Within PBE+U, CdFeF4 [I4/mcm] is found to have a lattice constant a of 5.384 angstrom and a cell parameter along the c axis of 10.81 angstrom.

Ti4InAlC2 [P-6m2] ((0001)-plane biaxial strain: +1.5%) was studied in PBEsol, where its lattice constant a equals 3.121 angstrom, its cell parameter along the c axis equals 13.74 angstrom, its volumetric mass density equals 5.120 g/cm^3, its average distance from each atom to its closest neighbor equals 2.321 angstrom, its smallest first-neighbour distance of carbon equals 2.108 angstrom and its longest center-to-vertex distance in the C coordination polyhedron equals 2.123 angstrom.